Computed values

Crystal; Case; Method; Remark; Y 3d5/2 BE (vs. E_vac, one-point calibration to experiment) [eV]
gaseous tris(methylcyclopentadienyl)yttrium (Y(MeCp)3); Y atom (bonded to 15 C), free gas-phase molecule; HSE06 ΔSCF on r²SCAN+rVV10 geometries; "its lab check passed, but lacked some of these elements; its calibration, in a metal, may not carry over; less sure for a transition metal in a compound"; 162.37